Computed values

When a neutral N vacancy defect (site 5 of 6) in GaAl2N3 (P3m1) (supercell of 48 atoms) is calculated with PBEsol (remark: doubtful), the cell spin magnetic moment is 0.188 Bohr magnetons and the maximum atom-resolved spin moment is 0.006 Bohr magnetons. When Hf3Ti3Mo2N4 (C2) is calculated with PET-OMAD-S (machine-learned potential), the isotropic aggregate VS is 2.950 km s⁻¹ and the Debye temperature ΘD from the average sound velocity is 414.5 K. When a Ru2CuAl6(100) slab (C2/m) (16.7 Å thick) is calculated with PBEsol, the surface energy per unit area is 1.73 J/m². We ran LAK on a Ga3Al2Sb5(11-20) slab (R3m) (8.7 Å thick) and found that its valence band maximum below the vacuum level is 4.80 eV. When a neutral Ta vacancy in TaWSSe3 (P3m1) (24-atom cell, from the pure elements) is calculated with rev-vdW-DF2, the formation energy is 4.29 eV. When CaY2TeSe3 (Pm) is calculated with PET-OMat-S (machine-learned potential), the K0 is 38 GPa. We ran WC on Mg2Cd2HgTe2Se3 (P1) (remark: doubtful: it includes the strain energy of another functional's geometry) and found that its Mg2Cd2HgTe5–Mg2Cd2HgSe5 mixing energy (C2 endmembers as reference) is 17.99 meV per atom. When a neutral Li interstitial in rock-salt AgCl (Fm-3m) (32-atom cell, Ag-rich) is calculated with PBEsol, the formation energy is -1.01 eV.